| crystal | case | functional | remark | Hf 4f7/2 XPS binding energy referred to the vacuum level of the surface before adsorption and calibrated to a single measured peak [eV] |
|---|---|---|---|---|
| am-HfO2 with a surface OH concentration of 6.7 per nm² | surface Hf atom (bonded to 6 O, and to N of the adsorbate; 3.2 Å below the adsorbate-free surface's top heavy atom) beside intact adsorbed SiMe3(NMe2), coverage 0.84 per nm² | HSE06 ΔSCF on r2SCAN+rVV10 geometries | its lab check passed, but had no case like this; one small patch, and a learned potential made the glass; its calibration, in a metal, may not carry over; less sure for a transition metal in a compound | 20.80 |
| α-cristobalite SiO2(101) with 4.9 single silanols per nm² | Hf atom (in Cl3H2HfO3Zr; bonded to 2 O and 3 Cl) of the adsorbed product of the step Zr-O-H* + HfCl4 → Zr-O-HfCl3* + HCl (earlier: ZrCl4 binds at O-H and loses Cl as HCl, then H2O replaces the grafted group's Cl with OH, releasing HCl (three times)), coverage 0.61 per nm² | PBEsol ΔSCF on r2SCAN+rVV10 geometries | its lab check passed, but had no case like this; its calibration, in a metal, may not carry over; the product may have lower forms; less sure for a transition metal in a compound | 22.61 |
| Si(111):H with a single H on every topmost Si atom | Hf atom (in C9H24HfN3; bonded to 3 N, and to Si of the surface) of the adsorbed product of the step Si-H* + Hf(NEtMe)4 → Si-Hf(NEtMe)3* + HNEtMe, coverage 0.87 per nm² | PBEsol ΔSCF on r2SCAN+rVV10 geometries | its lab check passed, but had no case like this; its calibration, in a metal, may not carry over; the product may have lower forms; less sure for a transition metal in a compound | 20.04 |
| H/Si0.5Ge0.5(100)-(2×1) with two H per dimer, one on each atom | Hf atom (in C6H18HfN3; bonded to 3 N, and to Si of the surface) of the adsorbed product of the step Si-H* + Hf(NMe2)4 → Si-Hf(NMe2)3* + HNMe2, coverage 0.82 per nm² | HSE06 ΔSCF on r2SCAN+rVV10 geometries | its lab check passed, but had no case like this; one random arrangement of the alloy; its calibration, in a metal, may not carry over; the product may have lower forms; less sure for a transition metal in a compound | 19.96 |